{"compound": "Cl-doped Ir Σ3(111) GB (substitution at the compact site)", "method": "PET-MAD (a learned potential)", "segregation energy per point defect [eV]": -2.57, "GB energy [J m-2]": -6.35, "excess volume ΔV/A [Å]": 2.40}
{"compound": "oxygen adsorbed on +2%-strained Pt(111) after dosing 300 L O₂ at 600 K", "method": "the mean of r2SCAN and BEEF-vdW", "differential E_ads(O) at final coverage [eV]": -1.24, "adsorption energy averaged over all adsorbed O atoms [eV]": -1.21}
{"compound": "O adlayer on a monolayer Ir film on Cu(111) under an imposed strain of +6%", "method": "PET-MAD (a learned potential)", "O adsorption energy at 1/4 ML coverage [eV]": -3.48, "differential O adsorption energy from 1/4 to 1/2 ML [eV]": -2.66, "differential O adsorption energy from 1/2 to 1 ML [eV]": -0.855, "O–surface stretching frequency at 1/4 ML [cm⁻¹]": 563}
{"compound": "O adlayer on a monolayer V film on Ni(111) under an imposed strain of +5%", "method": "PET-MAD (a learned potential)", "O adsorption energy at 1/4 ML coverage [eV]": -5.88, "differential O adsorption energy from 1/4 to 1/2 ML [eV]": -5.50, "differential O adsorption energy from 1/2 to 1 ML [eV]": -4.49, "O–surface stretching frequency at 1/4 ML [cm⁻¹]": 560}
{"compound": "H₃Si–SiH₂SiH₃ bond insertion by BF", "method": "MP2 (Psi4)", "barrier to insertion [kJ/mol]": 92.35, "reaction energy ΔE [kJ/mol]": -147.97, "attacker singlet/triplet gap [kJ/mol]": 320.09}
{"compound": "O* on the Re monolayer of Re/Ir/Pd(111) with -4.9% applied strain", "method": "r2SCAN (VASP, four layers)", "O adsorption energy at 1/4 ML coverage [eV]": -3.15, "differential O adsorption energy from 1/4 to 1/2 ML [eV]": -3.07, "differential O adsorption energy from 1/2 to 1 ML [eV]": -2.80, "ΔΦ at 1/4 ML [eV]": 0.04, "O–surface stretching frequency at 1/4 ML [cm⁻¹]": 591}
{"compound": "Σ13(320) grain boundary in Rh with S at interstitial site 1, Si at the roomy substitutional site and P at the tight substitutional site", "method": "PET-MAD (a learned potential, grain ang: 15, relaxed ang: 11)", "segregation energy per point defect [eV]": -1.29, "GB energy [J m-2]": -0.951, "excess volume ΔV/A [Å]": 1.72}
{"compound": "Mo Σ13(510) GB with interstitial S at site 1 and substitutional S at the small-volume site", "method": "LDA (SIESTA, on a learned potential's structure, single-ζ)", "grain boundary specific resistivity [fΩ m²]": 1.250}
{"compound": "substitutional Ga on Si site 2 (1 Ti, 3 Ge and 1 Si neighbors) in plane 1 of the amorphous Ti₀.₃₃(Si,Ge)0.67/Si₀.₅Ge₀.₅ interface (sample 3)", "method": "r2SCAN (VASP, relaxed)", "dopant segregation energy referenced to the bulk [eV]": -0.665, "electron injection barrier shift [eV]": 0.368, "volume change on adding the dopant [Å^3]": 3.24}
{"compound": "a Σ19(116) grain boundary in Cu with C in hole 1 and C in hole 3 and C for its roomy atom, in a 2-fold cell", "method": "PET-MAD (a learned potential)", "segregation energy per point defect [eV]": -0.594, "excess volume ΔV/A [Å]": 0.513}
{"compound": "Ge hop via O-Si⁴⁺-O (Si(110)/SiO₂ interface, model A, around site 28, ∠Si-O-Si 143°/150°, strain -0.1%)", "method": "PET-MAD (a learned potential)", "formation energy with the atom's chemical potential taken in crystalline Si [eV]": 3.84, "migration barrier height ΔEm [eV]": 1.53}
{"compound": "O2 on a monolayer of Rh on Ir(111), with oxygen at 1/2 ML", "method": "HSE06 (VASP)", "O₂ dissociation barrier [eV]": 0.46, "dissociative ΔE_ads of O₂ [eV]": -2.09, "WF before O₂ adsorption [eV]": 6.62}
{"compound": "insertion channel of the AlCl + ClH₂Si-Cl reaction", "method": "CCSD(T) (Psi4, jul-cc-pV(D+d)Z)", "barrier to insertion [kJ/mol]": 89.58, "reaction energy ΔE [kJ/mol]": -107.32}
{"compound": "O-doped Ru (10-12) GB (model 2, interstitial site 1)", "method": "PET-MAD (a learned potential)", "segregation energy per point defect [eV]": -1.33, "GB energy [J m-2]": 0.75, "excess volume ΔV/A [Å]": 0.247}
{"compound": "reaction HF + F₂(H₃SiO)Si–OSiF₃ → products", "method": "OrbMol (a learned potential, on PBE0 structures)", "E_act [eV]": 1.000, "energy of reaction (ΔrE) [eV]": -0.169}
{"compound": "Σ5(210) grain boundary in copper with one oxygen atom in interstitial position 1, another replacing the host atom at the large-volume site, and the host atom at the small-volume site removed", "method": "PET-MAD (a learned potential)", "segregation energy per point defect [eV]": -1.14, "GB energy [J m-2]": -1.54, "excess volume ΔV/A [Å]": 1.56}